Calculated properties

* CaCo2Ga2 (space group P4/nmm): r²SCAN electronic DOS at the Fermi energy 0.52 per eV per atom
* Fe2Ni9Pd (space group P4/mmm): r²SCAN electronic DOS at the Fermi energy 0.69 per eV per atom
* 1T-rhodium ditelluride: r2SCAN+rVV10 electronic DOS at the Fermi energy 0.53 per eV per atom
* Y3ScAu4 (space group P4/mmm): r²SCAN electronic DOS at the Fermi energy 0.56 per eV per atom
* YbCoC2 (space group Amm2): r²SCAN electronic DOS at the Fermi energy 0.44 per eV per atom
* V3CrRh (space group C2/m): r²SCAN electronic DOS at the Fermi energy 0.84 per eV per atom
* SrCu4Si2 (space group Cmmm): r²SCAN electronic DOS at the Fermi energy 0.35 per eV per atom
* Ti2FeGa2 (space group I4_1/amd): r²SCAN electronic DOS at the Fermi energy 0.17 per eV per atom